Formula	Symmetry	Theory	Result
orthorhombic CaBi₂S₄	Cmcm	r²SCAN shifted to the HSE06 gap with spin–orbit coupling	refractive index along the a axis at 589 nm 4.35; index of refraction along b at a wavelength of 589 nm 4.40; refractive index along the c axis at 589 nm 4.04
monoclinic C₁₃H₁₄N₂O₄	P2₁	r²SCAN+rVV10 shifted to the HSE06 gap	refractive index (589 nm, 15° from c) 1.57; n(589 nm) at 28° from the a axis 1.83; index of refraction along b at a wavelength of 589 nm 1.93